* crystalline BP (F-43m) containing 3.12 Ge_B impurities per hundred B sites (1.3×10²¹ cm⁻³), non-SOC calculation, ordered array of neutral impurities, host at its undoped r2SCAN lattice constants: LAK on r2SCAN geometries (remark: not checked against measurements) rigid-band Fermi level above the CBM of the pristine host at the same electron density 0.296 eV, rigid-band DOS at E<sub>F</sub> of the host at the same n-type carrier concentration 6.9e+21 per eV per cm³
* diamond (C), silicon-beryllium pair (Si<sub>C</sub>–Be<sub>C</sub>), charge -1, spin 1/2, about C3v symmetry, nucleus: C with 4 C at 1.53 to 1.56 Å, 3.77 Å from the atom with the most spin, mean of 3 alike: r2SCAN on HSE06 geometries Voronoi spin population of the atom 0.025 electrons
* monoclinic HfO<sub>2</sub>(001) after fluorination, with 7.6 F atoms/nm² in bridge sites, O atom (in C6H15O3Si; bonded to C and Si, and to Hf of the surface) of reacted Si(OEt)4 (split into C6H15O3Si (on Hf and O) and C2H5O (on Hf)), surface coverage 0.95 nm⁻²: r2SCAN ΔSCF on r2SCAN+rVV10 geometries (remark: its lab check passed, but had no case like this; one of several forms of this termination; the surface is metastable, as it has a lower form; other products may be lower) BE(O 1s) relative to E<sub>vac</sub> of the surface prior to adsorption (single-line experimental calibration) 538.61 eV, O 1s binding energy shift relative to the substrate peak 2.17 eV, initial-state contribution to the substrate-referenced oxygen 1s binding-energy shift 1.16 eV, final-state contribution to the O 1s core-level shift relative to the substrate peak 1.01 eV
* amorphous Ga-Zn oxide (Ga:Zn = 1:1), O atom (bonded to 1 Ga and 3 Zn at 1.94 to 2.15 Å), defect-free, quenched sample 8: LAK on r2SCAN geometries (remark: such values missed their lab check; a learned potential made the glass) nuclear quadrupole coupling constant C_Q of ¹⁷O 2.30 MHz
* Ir1 O2 in P4<sub>2</sub>/mnm, tetragonal, gallium diffusing by the vacancy mechanism, replacing iridium, with an iridium-site vacancy as its partner: PBEsol on r2SCAN geometries (remark: not checked against measurements; activation energies built on it missed their lab check) 3D migration barrier 4.75 eV, E<sub>saddle</sub>,max (solute hops) − E<sub>min</sub> (solute–vacancy pair) 3.05 eV
* gaseous MoCl(CO)4, name: tetracarbonylchloromolybdenum: binary-encounter-Bethe (BEB) theory on G0W0 levels//ωB97X-D3(BJ) (remark: not checked against measurements) maximum total ionisation cross section by electron impact 20.9 Å², electron energy E<sub>max</sub> at peak ionization cross section 82 eV
* GaP (F-43m) with Se on 1.56% of the P sites (3.9×10²⁰ cm⁻³), periodic array of neutral dopants, at the undoped r2SCAN lattice, no spin-orbit coupling: DFT (r2SCAN) (remark: the same calculation in HSE06 missed its lab check) calculated ΔE<sub>g</sub> (undoped host, same electron density, jellium background) -0.004 eV
* Al1 C1 Ti2 in P6<sub>3</sub>/mmc, hexagonal, palladium diffusing by the vacancy mechanism, replacing aluminum, with an aluminum-site vacancy as its partner: RPBE on r2SCAN geometries (remark: the same calculation in r2SCAN missed its lab check) extrinsic diffusion activation energy (fixed vacancy concentration) 0.68 eV
* the reaction Ir(C2H4)2(acac)* → Ir(C2H4)(acac)* + C2H4* on Ir(211) precovered with 1.6 acac per nm², 1.82 nm² cell, acac: acetylacetonate: harmonic transition-state theory on rev-vdW-DF2 (remark: this method missed its lab check on clean surfaces' barriers; the layer has a lower arrangement that the search missed; the barrier may be too high, as the path starts above the reactants' lowest state; the layer rearranges into a higher form than its reference, and a lower one may exist; the search may have missed a lower arrangement of the layer; DFT didn't follow the whole path; may be too fast, as any rise to the separated fragments isn't counted) log10 of the forward rate constant in s⁻¹ at 200 °C 6.5, log10 of the forward rate constant in s⁻¹ at 300 °C 7.5, log10 of the forward rate constant in s⁻¹ at 400 °C 8.3, log10 of the probability of reaction per impinging gas molecule at 300 °C, provided the layer does not block it 0.0
* gaseous Si(NMe2)2, name: bis(dimethylamido)silicon: binary-encounter-Bethe (BEB) theory on G0W0 levels//ωB97X-D3(BJ) (remark: not checked against measurements) electron energy E<sub>max</sub> at peak ionization cross section 70 eV
* elementary step Al(CH<sub>3</sub>)<sub>3</sub>* ⟶ Al(CH<sub>3</sub>)<sub>2</sub>* + CH<sub>3</sub>* on RuAl(100) (Al termination) precovered with 1.9 PF<sub>3</sub>/nm², simulation cell of 1.07 nm² in the surface plane: harmonic transition-state theory on r2SCAN+rVV10//rev-vdW-DF2 (remark: the same calculation in rev-vdW-DF2 missed its lab check on clean surfaces' barriers; an adsorbed state may be short-lived) log10 of the forward rate constant in s⁻¹ at 200 °C 4.3, log10 of the forward rate constant in s⁻¹ at 300 °C 5.9, log10 of the forward rate constant in s⁻¹ at 400 °C 7.0
* amorphous ZrO<sub>2</sub> on an amorphous SiO<sub>2</sub> substrate, Si atom (bonded to 3 O at 1.54 to 1.56 Å; 2.2 Å from the defect's centre; 3.6 Å into the amorphous SiO2 from the interface) at an O vacancy (charge +2; 3.1 Å into the amorphous SiO2 from the interface) in a stack: HSE06 ΔSCF (remark: atoms' shifts narrowly missed their lab check; one small model of the interface; the frozen core made Si's shifts 12% too large in test molecules) Si 2p core-level shift relative to the same atom in the defect-free structure 2.00 eV